Calculated properties

At the LDA level, Sr-doped wurtzite Zn0.67Mg0.33O with Sr on 16.7% of cation sites (single-domain, fully relaxed Zn24Mg16Sr8O48 supercell, one special quasi-random structure) (remark: the same calculation in r2SCAN+rVV10 missed its lab check) shows a d33 of 20.6 pm/V, a d31 of -9.9 pm/V, a d15 of -16.7 pm/V and a d33,f of a substrate-clamped film along the c axis of 9.01 pm/V. According to DD-PBE0 on HSE06 geometries, the Ca–Zr complex (Ca_Al–Zr_Al) in α-aluminum oxide (q = +2, S = 1, approximate C1 symmetry) has a net unpaired spin on all aluminum atoms combined of -0.04 electrons, a net unpaired spin on all calcium atoms combined of 0.03 electrons, a net unpaired spin on all oxygen atoms combined of 2.01 electrons and a net unpaired spin on all zirconium atoms combined of 0.00 electrons.